DFT results

Rh₅V₄Nb (P4/mmm, No. 123); r2SCAN; lattice constant a: 2.750 Å; lattice constant c: 18.35 Å; density: 9.705 g/cm³; mean distance to the nearest neighbour: 2.640 Å
Sc5As4Te (Immm); PBEsol; energy of formation: -1.38 eV per atom
Mn₂HfBa₃O₉ (P3m1, No. 156); HSE06; net moment: 0.00 μB per atom
Ga4In3P5As2 (R3m), +3% biaxial strain in the (0001) plane; PET-MAD-S 1.6 (machine-learned potential); energy relative to the unstrained cell: 18.07 meV/atom; mean in-plane stress, positive in tension: 3.970 GPa
AgAuAl2O4 (C2); HSE06+D3 (remark: doubtful: it relaxed to a cell whose proportions differ from the given one's by over 8%); volume: 17.0 Å³ per atom
Al₂PdFe₂B₂ (Cmmm, No. 65), (001) biaxial strain, ε = -2.4%; HSE06; calculated band gap: 0.00 eV
ZrYNO₂ (I2₁2₁2₁, No. 24); r2SCAN; volume: 13.3 Å³ per atom
PuSb (P6₃/mmc, No. 194); MACE-MPA-0 (machine-learned potential); shear modulus (Hill average): 21.19 GPa; Young's modulus (Hill average): 55.58 GPa; energy relative to the Pm-3m structure: 70.59 meV/atom; Poisson's ratio (Hill average): 0.312; longitudinal speed of sound in a polycrystal: 2.843 km/s; transverse speed of sound in a polycrystal: 1.487 km/s
Ba2AcLaO4I2 (Pm), Amm2 order with 71% unlike pairs; HSE06; calculated band gap: 4.39 eV
Hf2Zr2TiS10 (R3m); MACE-MPA-0 (machine-learned potential); volume: 18.0 Å³ per atom
Au3In2 (Fddd); LDA (VWN); density of states within about 0.2 eV of the Fermi level: 0.308 states/eV per atom
CoMoSe4 (P2/c); PBEsol; bulk modulus: 117 GPa